With r2SCAN meta-GGA, we obtain for an interstitial oxygen atom paired with an antimony atom occupying a silicon lattice site (O_i–Sb_Si) in zinc-blende SiGe (an ordered alloy, charge -1, Cs symmetry, atom: the defect's O, with 2 Si as neighbours) a bond angle Si-O-Si of 121 degrees.